First-principles data

r²SCAN+rVV10 run on (111) surface of iridium with 25% of its fcc hollows occupied by oxygen in a 2×2 superstructure, surface Ir atom (bonded to 9 Ir, and to Si of the adsorbate; 1.2 Å below the adsorbate-free surface's top heavy atom) beside reacted SiH2 (split into SiH (on Ir and O) and H (on Ir)), θ = 0.98 nm⁻² (remark: other products may be lower) finished: length of the shortest iridium–iridium bond = 2.63 Å, longest Ir-Ir bond distance = 2.79 Å, bond length between surface Ir and adsorbate Si = 2.35 Å